r2SCAN predicts that Co substituting for Ru at the RuAl(110)/Ti-terminated TiN(111) coincidence interface (substitution at the most open Ru site, coverage one solute per 1.64 nm², 13 and 21 surface cells matched, relative rotation 11.3°, TiN strained 1.7% and -1.2%) (remark: not checked against measurements; an idealized interface, with no sites tried inside the TiN) has an energy of the segregated solute minus that of the solute on a substitutional site in bulk RuAl of 0.36 eV.
r2SCAN predicts that Ti on the Al site at the coincidence interface between RuAl(110) and Ta-terminated TaN(0001) in the WC structure (solute at an Al site, 3.2 Å from the interface plane, 1.51 nm² of interface per solute atom, matching 6:10 surface unit cells, rotated 24.7°, TaN at 1.6% and -0.5% strain) (remark: not checked against measurements; an idealized interface, with no sites tried inside the TaN) has an energy of the segregated solute minus that of the solute on a substitutional site in bulk RuAl of 0.03 eV.
r2SCAN predicts that RuAl (CsCl prototype), Σ5 (210)[001] symmetric tilt GB, Cu on Al site (Al-site substitution at the loosest site, GB area per solute 1.19 nm²) (remark: not checked against measurements) has an energy of the segregated solute minus that of the solute on a substitutional site in bulk RuAl of -0.35 eV.
r2SCAN predicts that Ru-site Cl at the coincidence interface of RuAl(110) on O-terminated α-quartz SiO₂(0001) (most compressed Ru site substituted (one solute per 1.26 nm²), 10:6 commensurate cells, misorientation 0°, SiO₂ strains 1.1% and -1%) (remark: not checked against measurements; an idealized interface, with no sites tried inside the SiO2; the partner has distorted; the host has moments that may be an artifact; the interface was relaxed in a higher electronic state) has an energy of the segregated solute minus that of the solute on a substitutional site in bulk RuAl of -1.32 eV.